{"formula": "Mg₂MnPt₅B₂", "sg": "P4/mbm, tetragonal", "xc": "DFT (PBE)", "maximum site-projected spin moment [μB]": 3.730}
{"formula": "Tl2Hf2MnF14", "sg": "C2/m", "xc": "PBE+U", "maximum site-projected spin moment [μB]": 4.690}
{"formula": "V₃FeCo₂C", "sg": "Fd3̄m, cubic", "xc": "DFT (PBE)", "maximum site-projected spin moment [μB]": 1.530}
{"formula": "TiMo₂ReS₈", "sg": "P3m1, trigonal", "case": "biaxially strained by +2% in the (0001) plane", "xc": "PBE+D3(BJ)", "maximum site-projected spin moment [μB]": 0.414, "energy difference ΔE with respect to the unstrained lattice [meV/atom]": 9.629, "half-trace of the in-plane stress tensor (compression negative) [GPa]": 4.400}